{"formula": "α-cristobalite SiO2(101) with 4.9 single silanols per nm²", "case": "loss peak (mostly the O-H stretch of OH bonded to Si) in the infrared difference spectrum (after less before, reacting groups only, field normal to the surface, 20 cm-1 line width) of the step O-SiMe3* + ZrCl4 → O-ZrCl3* + SiMe3Cl (earlier: SiMe3(NMe2) binds at O-H and loses NMe2 as HNMe2), 1.6 nm² cell", "xc": "r2SCAN+rVV10", "remark": "not checked against measurements; the product may have lower forms", "lost infrared intensity, normalised to one cell and quoted for a single line of matching height [km/mol]": 1.1}